First-principles data

orthorhombic Ni₃Pt₃Co₂ (Pmmm, #47)
functional: PBE
density of states within about 0.4 eV of the Fermi level: 1.320 states/eV per atom
spin polarisation near the Fermi level: -56.11 %
largest spin moment on one atom: 1.871 μB

Zr3CN (R32)
functional: revPBE
density of states within about 0.4 eV of the Fermi level: 0.610 states/eV per atom

cubic Hg₂NaSr (Fm-3m, #225)
functional: r2SCAN
density of states within about 0.4 eV of the Fermi level: 0.717 states/eV per atom

trigonal Ge₂NbSiC₂Sn₂ (P3m1, #156), superlattice with a 2 + 2 repeat
functional: WC
density of states within about 0.4 eV of the Fermi level: 0.477 states/eV per atom

tetragonal ordered Zn₀.₅Cd₀.₅S (P4/mmm, #123), superlattice with a 1 + 1 repeat
functional: PBE
density of states within about 0.4 eV of the Fermi level: 0.116 states/eV per atom

orthorhombic WZrGe₂Si₂ (Amm2, #38)
functional: PBE+SOC
density of states within about 0.4 eV of the Fermi level: 0.360 states/eV per atom

orthorhombic ZrSc₂As₂Se₂ (Pmmm, #47)
functional: PBEsol
density of states within about 0.4 eV of the Fermi level: 0.364 states/eV per atom

cubic Ru₂TaSc (Fm-3m, #225)
functional: SCAN
density of states within about 0.4 eV of the Fermi level: 0.183 states/eV per atom